Relaxed structures from a DFT study of Nb on Si's site at the C core of the Lomer edge dislocation in SiC (F-43m)

They can include metastable forms and reference structures, such as a clean host or a free molecule. Learned potentials proposed many of the starting structures, and made any amorphous part.

The defect in the dipole's cell (C280NbSi279, net moment 1 μB), relaxed in r2SCAN:
560
Lattice="15.3561 -15.482 -1.5404 15.3562 15.482 1.5401 0 0 12.3218" pbc="T T T"
Si 15.335 -13.814 0.001
C 16.976 -12.72 0.001
C 13.958 -12.621 0.001
Si 15.756 -9.387 0.001
Si 18.831 -9.442 0.001
Si 12.75 -9.303 0
Si 9.734 -9.199 0
C 20.433 -8.356 0
C 14.285 -8.254 0
C 17.318 -8.301 0
C 8.191 -8.194 0
C 11.275 -8.203 0
Si 6.647 -5.158 0
Si 9.726 -5.156 0
Si 12.736 -5.066 0
Si 15.733 -4.985 0
Si 18.818 -4.952 0
Si 21.957 -4.893 -0.001
Si 25.113 -4.892 0
C 8.186 -4.174 0
C 5.175 -4.056 0
C 11.196 -4.056 0
C 14.165 -3.904 0
C 17.215 -3.859 0
C 20.335 -3.797 -0.001
C 26.741 -3.794 -0.001
C 23.533 -3.701 -0.001
Si 7.035 -1.037 0
Si 9.336 -1.036 0
Si 4.172 -0.676 0
Si 12.199 -0.674 0
Si 1.115 -0.581 0
Si 15.249 -0.582 0
Si 18.345 -0.52 0
Si 28.707 -0.509 0.008
Si 21.505 -0.388 -0.012
C 15.051 -14.899 1.538
Si 17.131 -11.627 1.543
C 18.762 -10.56 1.541
C 15.676 -10.479 1.543
Si 8.188 -7.178 1.54
Si 11.274 -7.18 1.541
Si 14.292 -7.186 1.542
Si 17.327 -7.189 1.541
Si 20.433 -7.206 1.541
Si 23.541 -7.212 1.54
C 6.64 -6.175 1.54
C 9.734 -6.173 1.54
C 12.779 -6.114 1.541
C 15.791 -6.077 1.541
C 18.867 -6.076 1.541
C 21.985 -6.042 1.541
Si 8.185 -3.171 1.54
Si 5.247 -3.014 1.54
Si 11.124 -3.012 1.54
Si 14.04 -2.818 1.54
Si 17.092 -2.758 1.541
Si 20.241 -2.674 1.541
Si 26.824 -2.676 1.54
Si 23.505 -2.553 1.541
C 6.768 -2.046 1.54
C 9.601 -2.046 1.54
C 3.923 -1.757 1.541
C 12.445 -1.756 1.54
C 15.465 -1.669 1.54
C 18.556 -1.614 1.54
C 28.508 -1.606 1.54
C 21.755 -1.485 1.54
C 25.283 -1.486 1.54
Si 6.236 1.436 1.541
Si 10.144 1.435 1.54
Si 3.052 1.599 1.541
Si 13.332 1.598 1.54
Si 16.425 1.661 1.54
Si 19.453 1.752 1.54
Nb 25.037 1.803 1.54
Si 27.729 1.814 1.541
Si 22.29 2.043 1.54
C 8.186 2.408 1.54
C 4.78 2.655 1.541
C 11.599 2.655 1.54
C 14.771 2.757 1.54
C 17.833 2.826 1.54
C 20.745 3.034 1.54
C 26.509 3.177 1.54
C 23.65 3.265 1.541
Si 6.623 5.942 1.541
Si 9.753 5.94 1.54
Si 12.904 6.035 1.54
Si 15.986 6.081 1.54
Si 18.999 6.157 1.54
Si 22.014 6.266 1.54
C 8.187 7.106 1.54
C 11.299 7.125 1.54
C 14.42 7.175 1.54
C 17.46 7.214 1.54
C 20.471 7.266 1.54
Si 18.994 10.411 1.541
Si 12.907 10.527 1.541
Si 15.995 10.493 1.541
C 14.509 11.625 1.541
C 17.563 11.577 1.541
Si 14.092 -11.539 1.553
C 12.704 -10.342 1.558
Si 15.312 -13.815 3.082
C 16.965 -12.723 3.081
C 13.914 -12.644 3.081
Si 15.754 -9.387 3.085
Si 18.83 -9.442 3.082
Si 12.75 -9.296 3.092
Si 9.73 -9.197 3.085
C 20.432 -8.356 3.081
C 14.286 -8.25 3.087
C 17.317 -8.301 3.082
C 8.188 -8.193 3.08
C 11.272 -8.2 3.083
Si 6.647 -5.158 3.08
Si 9.725 -5.156 3.08
Si 12.735 -5.066 3.081
Si 15.733 -4.985 3.082
Si 18.818 -4.952 3.082
Si 21.957 -4.893 3.082
Si 25.113 -4.892 3.081
C 8.185 -4.174 3.08
C 5.175 -4.057 3.08
C 11.196 -4.055 3.08
C 14.165 -3.903 3.081
C 17.215 -3.859 3.081
C 20.335 -3.797 3.082
C 26.741 -3.794 3.081
C 23.533 -3.701 3.082
Si 7.035 -1.037 3.081
Si 9.336 -1.036 3.08
Si 4.172 -0.676 3.081
Si 12.199 -0.674 3.08
Si 1.115 -0.581 3.081
Si 15.249 -0.582 3.08
Si 18.345 -0.52 3.08
Si 28.708 -0.509 3.074
Si 21.506 -0.389 3.092
Si 25.493 -0.436 3.13
C 5.892 0.378 3.081
C 10.479 0.377 3.08
C 2.791 0.517 3.081
C 13.578 0.516 3.08
C 16.664 0.576 3.08
C 19.753 0.668 3.081
C 27.288 0.709 3.067
C 22.689 1.034 3.109
Si 8.188 3.576 3.081
Si 4.909 3.762 3.082
Si 11.47 3.76 3.08
Si 14.611 3.849 3.08
Si 17.663 3.913 3.08
Si 20.621 4.09 3.081
Si 26.51 4.145 3.105
Si 23.578 4.268 3.089
C 6.596 4.781 3.081
C 9.779 4.779 3.08
C 12.974 4.919 3.08
C 16.073 4.99 3.08
C 19.066 5.1 3.078
C 22.039 5.246 3.074
C 25.084 5.277 3.083
Si 11.294 8.274 3.08
Si 14.406 8.286 3.08
Si 17.444 8.284 3.08
Si 20.461 8.293 3.079
C 9.739 9.441 3.08
C 12.862 9.404 3.08
C 15.942 9.4 3.08
C 18.955 9.362 3.08
Si 14.626 12.727 3.081
Si 17.684 12.663 3.08
C 16.256 13.815 3.081
C 24.256 0.969 3.252
C 15.064 -14.903 4.621
Si 14.075 -11.556 4.624
Si 17.123 -11.629 4.622
C 18.758 -10.561 4.621
C 15.664 -10.485 4.622
C 12.678 -10.367 4.622
Si 8.185 -7.178 4.621
Si 11.272 -7.177 4.623
Si 14.292 -7.184 4.625
Si 17.326 -7.189 4.623
Si 20.433 -7.206 4.622
Si 23.541 -7.213 4.621
C 6.638 -6.175 4.62
C 9.732 -6.172 4.621
C 12.778 -6.113 4.622
C 15.791 -6.076 4.623
C 18.867 -6.077 4.622
C 21.985 -6.043 4.622
Si 8.185 -3.171 4.621
Si 5.247 -3.014 4.621
Si 11.124 -3.012 4.62
Si 14.041 -2.817 4.621
Si 17.095 -2.757 4.621
Si 20.247 -2.675 4.625
Si 26.836 -2.685 4.629
Si 23.52 -2.557 4.628
C 6.768 -2.047 4.621
C 9.601 -2.046 4.62
C 3.925 -1.757 4.621
C 12.446 -1.756 4.62
C 15.466 -1.669 4.62
C 18.56 -1.613 4.621
C 28.516 -1.602 4.616
C 21.765 -1.494 4.627
Si 6.234 1.436 4.621
Si 10.142 1.435 4.62
Si 3.046 1.599 4.622
Si 13.328 1.598 4.62
Si 16.415 1.661 4.621
Si 19.431 1.754 4.623
Si 27.646 1.774 4.63
Si 22.244 2.08 4.636
C 8.185 2.408 4.621
C 4.777 2.655 4.621
C 11.597 2.655 4.62
C 14.764 2.757 4.62
C 17.816 2.828 4.621
C 20.698 3.044 4.624
C 26.378 3.054 4.623
C 23.541 3.313 4.629
Si 6.622 5.942 4.621
Si 9.752 5.94 4.62
Si 12.903 6.035 4.62
Si 15.984 6.082 4.62
Si 18.996 6.158 4.619
Si 22.01 6.267 4.617
C 8.187 7.106 4.621
C 11.299 7.125 4.62
C 14.418 7.175 4.619
C 17.457 7.215 4.619
C 20.467 7.267 4.616
Si 18.994 10.41 4.62
Si 12.907 10.527 4.62
Si 15.995 10.493 4.62
C 14.509 11.625 4.62
C 17.563 11.577 4.62
C 25.314 -1.514 4.652
Si 24.825 2.08 4.679
Si 15.315 -13.816 6.161
C 16.966 -12.723 6.162
C 13.916 -12.648 6.161
Si 15.749 -9.391 6.161
Si 18.828 -9.443 6.161
Si 12.739 -9.309 6.161
Si 9.727 -9.199 6.161
C 20.43 -8.357 6.161
C 14.277 -8.258 6.161
C 17.313 -8.303 6.161
C 8.184 -8.192 6.161
C 11.269 -8.202 6.161
Si 6.646 -5.159 6.161
Si 9.724 -5.156 6.161
Si 12.735 -5.064 6.161
Si 15.735 -4.982 6.161
Si 18.819 -4.952 6.162
Si 21.961 -4.893 6.163
Si 25.117 -4.893 6.162
C 8.184 -4.174 6.161
C 5.175 -4.057 6.161
C 11.195 -4.055 6.161
C 14.165 -3.902 6.161
C 17.217 -3.858 6.161
C 20.337 -3.798 6.163
C 26.749 -3.802 6.164
C 23.539 -3.705 6.164
Si 7.036 -1.037 6.161
Si 9.337 -1.036 6.161
Si 4.175 -0.675 6.162
Si 12.199 -0.675 6.161
Si 1.123 -0.581 6.162
Si 15.251 -0.582 6.161
Si 18.354 -0.519 6.162
Si 28.732 -0.514 6.162
Si 21.547 -0.376 6.164
Si 25.538 -0.374 6.177
C 5.894 0.378 6.162
C 10.479 0.377 6.16
C 2.795 0.516 6.162
C 13.578 0.516 6.16
C 16.667 0.576 6.161
C 19.763 0.67 6.161
C 27.325 0.678 6.161
C 22.73 1.058 6.168
C 24.363 1.058 6.194
Si 8.186 3.576 6.161
Si 4.907 3.761 6.162
Si 11.468 3.76 6.16
Si 14.607 3.849 6.16
Si 17.655 3.916 6.161
Si 20.605 4.099 6.163
Si 26.479 4.111 6.166
Si 23.541 4.291 6.165
C 6.594 4.78 6.161
C 9.777 4.779 6.16
C 12.971 4.92 6.16
C 16.067 4.992 6.16
C 19.053 5.107 6.161
C 22.012 5.268 6.161
C 25.071 5.273 6.162
Si 11.294 8.274 6.16
Si 14.405 8.286 6.16
Si 17.443 8.285 6.16
Si 20.459 8.293 6.158
C 9.74 9.441 6.161
C 12.862 9.404 6.16
C 15.941 9.4 6.16
C 18.953 9.362 6.159
Si 14.63 12.728 6.158
Si 17.687 12.662 6.161
C 16.26 13.814 6.161
C 15.064 -14.902 7.702
Si 14.075 -11.556 7.699
Si 17.123 -11.629 7.701
C 18.758 -10.561 7.702
C 15.664 -10.485 7.702
C 12.678 -10.367 7.7
Si 8.185 -7.178 7.701
Si 11.272 -7.177 7.7
Si 14.292 -7.184 7.698
Si 17.326 -7.189 7.701
Si 20.433 -7.207 7.701
Si 23.542 -7.214 7.701
C 6.638 -6.175 7.702
C 9.732 -6.172 7.701
C 12.778 -6.113 7.7
C 15.791 -6.076 7.7
C 18.867 -6.078 7.701
C 21.986 -6.044 7.701
Si 8.186 -3.171 7.701
Si 5.248 -3.014 7.702
Si 11.124 -3.012 7.701
Si 14.042 -2.817 7.701
Si 17.097 -2.756 7.702
Si 20.252 -2.671 7.702
Si 26.834 -2.676 7.701
Si 23.535 -2.547 7.701
C 6.769 -2.047 7.702
C 9.602 -2.046 7.701
C 3.927 -1.757 7.702
C 12.446 -1.756 7.701
C 15.467 -1.669 7.701
C 18.563 -1.613 7.701
C 28.525 -1.61 7.701
C 21.773 -1.488 7.701
C 25.318 -1.493 7.701
Si 6.234 1.436 7.702
Si 10.142 1.435 7.701
Si 3.047 1.6 7.702
Si 13.328 1.598 7.701
Si 16.416 1.661 7.701
Si 19.435 1.756 7.701
Si 27.652 1.765 7.701
Si 22.254 2.083 7.701
Si 24.834 2.089 7.701
C 8.185 2.408 7.701
C 4.777 2.655 7.702
C 11.596 2.655 7.7
C 14.764 2.757 7.7
C 17.816 2.829 7.701
C 20.702 3.045 7.701
C 26.387 3.053 7.701
C 23.543 3.322 7.701
Si 6.621 5.941 7.702
Si 9.752 5.94 7.701
Si 12.902 6.036 7.7
Si 15.982 6.083 7.7
Si 18.99 6.162 7.701
Si 22 6.277 7.701
C 8.186 7.105 7.701
C 11.298 7.125 7.7
C 14.417 7.176 7.7
C 17.453 7.218 7.701
C 20.459 7.274 7.701
Si 18.995 10.409 7.701
Si 12.911 10.524 7.702
Si 15.997 10.493 7.7
C 14.512 11.625 7.699
C 17.565 11.576 7.701
Si 15.312 -13.815 9.24
C 16.965 -12.723 9.242
C 13.914 -12.644 9.242
Si 15.754 -9.387 9.238
Si 18.83 -9.442 9.241
Si 12.75 -9.296 9.23
Si 9.73 -9.197 9.237
C 20.432 -8.357 9.241
C 14.286 -8.25 9.235
C 17.317 -8.301 9.241
C 8.188 -8.192 9.242
C 11.272 -8.2 9.239
Si 6.647 -5.158 9.242
Si 9.725 -5.156 9.242
Si 12.736 -5.066 9.241
Si 15.734 -4.984 9.241
Si 18.819 -4.953 9.24
Si 21.961 -4.893 9.24
Si 25.117 -4.893 9.24
C 8.186 -4.174 9.242
C 5.176 -4.057 9.242
C 11.196 -4.055 9.241
C 14.165 -3.903 9.241
C 17.217 -3.859 9.241
C 20.337 -3.798 9.24
C 26.749 -3.802 9.238
C 23.538 -3.705 9.238
Si 7.037 -1.037 9.242
Si 9.337 -1.036 9.241
Si 4.175 -0.675 9.242
Si 12.2 -0.675 9.241
Si 1.123 -0.581 9.242
Si 15.251 -0.582 9.241
Si 18.354 -0.519 9.241
Si 28.732 -0.513 9.241
Si 21.547 -0.376 9.239
Si 25.538 -0.374 9.226
C 5.894 0.378 9.242
C 10.479 0.377 9.241
C 2.795 0.516 9.242
C 13.578 0.516 9.241
C 16.667 0.576 9.241
C 19.763 0.67 9.241
C 27.325 0.678 9.242
C 22.73 1.058 9.235
C 24.363 1.058 9.208
Si 8.186 3.576 9.242
Si 4.907 3.761 9.242
Si 11.468 3.76 9.241
Si 14.607 3.849 9.241
Si 17.655 3.916 9.241
Si 20.605 4.099 9.24
Si 26.478 4.112 9.236
Si 23.541 4.291 9.237
C 6.594 4.78 9.242
C 9.777 4.779 9.241
C 12.971 4.92 9.241
C 16.067 4.992 9.241
C 19.053 5.107 9.241
C 22.012 5.268 9.242
C 25.071 5.274 9.241
Si 11.296 8.273 9.241
Si 14.407 8.285 9.241
Si 17.443 8.285 9.242
Si 20.459 8.293 9.244
C 9.741 9.439 9.241
C 12.865 9.401 9.241
C 15.942 9.401 9.242
C 18.954 9.362 9.243
Si 14.634 12.725 9.241
Si 17.689 12.661 9.242
C 16.264 13.814 9.242
Si 24.825 2.08 10.723
C 15.051 -14.898 10.785
Si 17.131 -11.627 10.781
Si 14.091 -11.539 10.77
C 18.762 -10.56 10.782
C 15.676 -10.479 10.78
C 12.704 -10.342 10.765
Si 8.188 -7.178 10.782
Si 11.275 -7.18 10.781
Si 14.292 -7.186 10.78
Si 17.328 -7.189 10.781
Si 20.434 -7.206 10.782
Si 23.541 -7.213 10.781
C 6.641 -6.175 10.783
C 9.734 -6.173 10.782
C 12.779 -6.114 10.781
C 15.791 -6.078 10.781
C 18.868 -6.077 10.781
C 21.986 -6.043 10.781
Si 8.186 -3.171 10.782
Si 5.248 -3.014 10.782
Si 11.124 -3.012 10.782
Si 14.041 -2.818 10.782
Si 17.095 -2.757 10.781
Si 20.246 -2.676 10.778
Si 26.835 -2.685 10.773
Si 23.52 -2.557 10.774
C 6.769 -2.046 10.782
C 9.602 -2.046 10.782
C 3.925 -1.757 10.782
C 12.446 -1.756 10.782
C 15.466 -1.669 10.782
C 18.56 -1.614 10.781
C 28.515 -1.602 10.786
C 21.765 -1.495 10.775
C 25.313 -1.514 10.75
Si 6.234 1.436 10.782
Si 10.143 1.435 10.781
Si 3.046 1.599 10.782
Si 13.328 1.598 10.781
Si 16.415 1.661 10.781
Si 19.431 1.754 10.779
Si 27.645 1.774 10.773
Si 22.243 2.08 10.767
C 8.185 2.408 10.782
C 4.777 2.655 10.783
C 11.597 2.655 10.781
C 14.764 2.757 10.781
C 17.816 2.828 10.78
C 20.698 3.044 10.778
C 26.378 3.055 10.779
C 23.541 3.313 10.773
Si 6.622 5.941 10.782
Si 9.753 5.94 10.782
Si 12.904 6.035 10.781
Si 15.985 6.082 10.782
Si 18.996 6.158 10.784
Si 22.01 6.267 10.786
C 8.187 7.105 10.782
C 11.299 7.125 10.782
C 14.419 7.175 10.782
C 17.457 7.215 10.783
C 20.467 7.267 10.787
Si 18.995 10.41 10.783
Si 12.911 10.524 10.78
Si 15.997 10.493 10.783
C 14.512 11.625 10.784
C 17.564 11.577 10.783
C 24.254 0.968 12.151
Si 25.492 -0.437 12.272
C 5.892 0.378 12.322
C 10.479 0.377 12.321
C 2.791 0.517 12.323
C 13.578 0.516 12.321
C 16.664 0.576 12.321
C 19.752 0.667 12.321
C 27.287 0.71 12.337
C 22.688 1.034 12.294
Si 8.188 3.576 12.322
Si 4.909 3.761 12.322
Si 11.47 3.76 12.321
Si 14.611 3.849 12.321
Si 17.663 3.913 12.321
Si 20.621 4.09 12.321
Si 26.51 4.145 12.297
Si 23.578 4.267 12.314
C 6.596 4.78 12.322
C 9.779 4.779 12.322
C 12.974 4.919 12.321
C 16.073 4.99 12.322
C 19.066 5.1 12.324
C 22.039 5.246 12.329
C 25.083 5.277 12.32
Si 11.295 8.274 12.322
Si 14.406 8.286 12.322
Si 17.445 8.284 12.323
Si 20.461 8.293 12.324
C 9.741 9.441 12.322
C 12.863 9.404 12.322
C 15.943 9.4 12.323
C 18.955 9.362 12.323
Si 14.63 12.728 12.325
Si 17.687 12.662 12.323
C 16.26 13.815 12.323
